Calculated properties

Task: estimate the HSEsol result for SrCF (C2/m, monoclinic).
Answer: calculated smallest direct gap 5.119 eV

Task: estimate the hybrid DFT (HSE06) result for the (0 1 0) face of BaMg<sub>2</sub>S<sub>3</sub> (Immm, orthorhombic) (10.3-Å-thick slab).
Answer: calculated smallest direct gap 3.080 eV

Q: What does HSE06+D3(BJ) give for ZrTiSnS<sub>6</sub> (R3, rhombohedral)?
A: The calculated smallest direct gap is 1.555 eV and the hole mass (harmonic mean over directions) is 0.697 m_e.

Q: What does BEEF-vdW give for the (10-10) face of Pb<sub>2</sub>Sn<sub>4</sub>S<sub>3</sub>Se<sub>3</sub> (P-3m1, trigonal) (7.2-Å-thick slab)?
A: The calculated smallest direct gap is 0.626 eV.

Q: What does HSEsol give for the (001) surface of RbO4I (I41/a) (9.7 Å film)?
A: The calculated smallest direct gap is 4.790 eV.

Task: estimate the hybrid DFT (HSE06) result for the (110) surface of CdCN2 (I-42d) (6.9 Å film).
Answer: calculated smallest direct gap 4.286 eV

Task: estimate the DFT (r2SCAN) result for the (1 1 0) face of half-Heusler NbCoGe (14.0-Å-thick slab) (remark: doubtful: the gap is so narrow that the bands may be crossed or inverted).
Answer: calculated smallest direct gap 0.138 eV

Q: What does hybrid DFT (HSE06) give for zinc oxide (I4/m, tetragonal)?
A: The calculated smallest direct gap is 2.772 eV.
Experimentally, ZnO (hexagonal, P63mc) has a band gap of 3.35 eV.

Task: estimate the revTPSS result for RbAuSeS<sub>2</sub> (C2/c, monoclinic).
Answer: calculated smallest direct gap 2.003 eV

Q: What does hybrid DFT (HSE06) give for the (0 1 0) face of GaAlS<sub>2</sub>Se (Cm, monoclinic) (5.6-Å-thick slab) (remark: doubtful: the cells may differ in a second way, such as a distortion that only some of them made, so their differences needn't come from the stated change)?
A: The calculated smallest direct gap is 3.325 eV.

Task: estimate the hybrid DFT (HSE06) result for the (1 0 0) face of β-bismuth trifluoride (6.5-Å-thick slab).
Answer: calculated smallest direct gap 6.278 eV

Task: estimate the PBEsol+D3 result for MgCd<sub>2</sub>Zn<sub>3</sub>S<sub>6</sub> (P31m, trigonal).
Answer: calculated smallest direct gap 1.661 eV